- Zn<sub>3</sub>Ta<sub>2</sub>O<sub>8</sub> in C2/c, (001) facet, top layer half a plane of Zn, then O, O, Ta, 2 O, Zn, 2 O, Ta, O, O, 2 Zn and O: DFT-r2SCAN E<sub>surf</sub> 1.0 J m⁻²
- CaSn<sub>2</sub>O<sub>5</sub> in P-1, (001) facet, top layer half a plane of Sn, then O: DFT-r2SCAN E<sub>surf</sub> 1.4 J m⁻²
- KHTeOF<sub>4</sub> in P2<sub>1</sub>, (10-1) facet, top layer half a plane of F, then half a plane of F and Te: DFT-r2SCAN E<sub>surf</sub> 0.2 J m⁻²
- AgBSe<sub>2</sub> in I-42d, (110) facet, top layer Se, then AgB: DFT-r2SCAN E<sub>surf</sub> 0.2 J m⁻²